{"compound": "CdCaPH", "space_group": "P63mc, No. 186", "system": "+2% equibiaxial strain in (0001), other strain components zero", "method": "DFT-PBEsol", "remark": "doubtful: two programs disagree under PBEsol", "directional harmonic mean hole mass ⟨1/mh*⟩⁻¹ [m_e]": 0.603}
{"compound": "LuLiCl4", "space_group": "I41/a, No. 88", "system": "+2.4% biaxial strain parallel to (100)", "method": "DFT-PBEsol", "remark": "doubtful", "directional harmonic mean hole mass ⟨1/mh*⟩⁻¹ [m_e]": 2.421}